1. Al17O21N3 [#1]: r²SCAN gap slope with pressure 41.1 meV/GPa, computed gap slope with log volume -9.13 eV, computed least direct gap slope with log volume -9.02 eV, hydrostatic bulk modulus 222 GPa
2. CdZnSn2As4 [#82]: r²SCAN+rVV10 gap slope with pressure 74.1 meV/GPa, computed gap slope with log volume -4.52 eV, computed least direct gap slope with log volume -4.52 eV, hydrostatic bulk modulus 60.9 GPa
3. SrTeSe2 [Pm]: r²SCAN+rVV10 gap slope with pressure -21.1 meV/GPa, computed gap slope with log volume 0.68 eV, computed least direct gap slope with log volume 0.77 eV, hydrostatic bulk modulus 32.1 GPa
4. YCoFeO5 [#14]: r²SCAN+U gap slope with pressure -19.2 meV/GPa, computed gap slope with log volume 3.49 eV, computed least direct gap slope with log volume 3.48 eV, log moment slope with log volume 0.32, hydrostatic bulk modulus 182 GPa
5. Sr5Ta4O15 [#164]: r²SCAN gap slope with pressure -8.8 meV/GPa, computed gap slope with log volume 1.20 eV, computed least direct gap slope with log volume 1.52 eV, hydrostatic bulk modulus 136 GPa
6. Cr4SnS8 [#216]: r²SCAN gap slope with pressure 1.0 meV/GPa, computed gap slope with log volume -0.06 eV, computed least direct gap slope with log volume -0.37 eV, log moment slope with log volume 0.40, hydrostatic bulk modulus 60.0 GPa
7. Ca4N2Se [#63]: r²SCAN gap slope with pressure 8.9 meV/GPa, computed gap slope with log volume -0.60 eV, computed least direct gap slope with log volume -1.09 eV, hydrostatic bulk modulus 67.7 GPa
8. SrVHTeO6 [P21/c]: r²SCAN gap slope with pressure -26.5 meV/GPa, computed gap slope with log volume 1.19 eV, computed least direct gap slope with log volume 1.15 eV, hydrostatic bulk modulus 45.0 GPa